Calculated properties

NbCoP (Pnma) was studied in r²SCAN, where its anisotropy field μ0H_A (self-consistent r2SCAN) equals 5.3 T, its self-consistent r2SCAN magnetic hardness parameter equals 3.34, its self-consistent r2SCAN energy-product limit equals 11 kJ/m³ and its magnetization μ_0M (r2SCAN) equals 0.24 T. Within r²SCAN, Fe₅RhN₄ (P4̄m2, no. 115) is found to have an anisotropy field μ0H_A (self-consistent r2SCAN) of -9.4 T, a self-consistent r2SCAN magnetic hardness parameter of 0.00, a self-consistent r2SCAN energy-product limit of 0 kJ/m³ and a magnetization μ_0M (r2SCAN) of 0.38 T. Within r²SCAN, MnIrP (Pnma) is found to have an anisotropy field μ0H_A (self-consistent r2SCAN) of 1.3 T, a self-consistent r2SCAN magnetic hardness parameter of 0.80, a self-consistent r2SCAN energy-product limit of 200 kJ/m³ and a magnetization μ_0M (r2SCAN) of 1.00 T. Fe₂Ir₂Al (I4/mmm, no. 139) was studied in r²SCAN, where its anisotropy field μ0H_A (self-consistent r2SCAN) equals 23.2 T, its self-consistent r2SCAN magnetic hardness parameter equals 2.99, its self-consistent r2SCAN energy-product limit equals 332 kJ/m³ and its magnetization μ_0M (r2SCAN) equals 1.29 T.